Computed values

[PET-OMAD-S+D3(BJ) (machine-learned potential)] BiSbSeTe2 in C2/m, C2/m ordered phase, 56% dissimilar pairs: mean atomic volume = 28.9 Å3/atom